Q: What does GGA-PBE give for InGa<sub>2</sub>AlO<sub>6</sub> in Cm (remark: doubtful)?
A: The hole mass (harmonic mean over directions) is 4.308 m_e.

Task: estimate the r²SCAN+SOC result for the (100) surface of ThPt<sub>2</sub>Si<sub>2</sub> in P4/nmm (thickness t = 4.3 Å).
Answer: work function 4.33 eV

Q: What does GGA-PBE give for the (010) surface of Ga<sub>3</sub>Sn in Cm (thickness t = 7.8 Å)?
A: The mean distance to the nearest neighbour is 2.605 Å, the distance between the film's outermost nuclei is 5.170 Å and the shortest distance between two atoms is 2.518 Å.

Q: What does HSE06@PBE give for the (110) surface of anatase-type zirconium dioxide (thickness t = 7.1 Å)?
A: The ionization potential is 7.12 eV.